1. intermetallic Ta4NiAl (P4/mcc), neutral vacancy on the Ta sublattice, simulation box of 24 atoms: PBEsol (remark: doubtful: the average over energy may be far from the value at the Fermi level itself, and can even change the other way) N(E) within ~0.4 eV of E_F 0.816 states/eV per atom
2. Ba2SrWO6 (barium strontium tungsten oxide) (C2/m), (010) surface, slab thickness = 6.0 Å: WC (remark: doubtful: it includes the strain energy of another functional's geometry) specific surface energy 0.8 J/m2
3. ZnAs2 (Pna21): r2SCAN calculated density 5.109 g cm⁻³, mean nearest-neighbour distance 2.420 Å, cell parameter a 9.682 Å, b-axis lattice constant 5.393 Å, lattice parameter c 5.359 Å, mean bond length at the As site for 4-fold coordination 2.448 Å; vs measured: ZnAs2 (monoclinic, P21/c): density 4.94 g/cm³
4. SbSeCl, S incorporated on the Se sublattice in a sheet, substituted fraction x = 1/10: HSE06 (remark: doubtful: it includes the strain energy of another functional's geometry) ΔE_sub 0.0 eV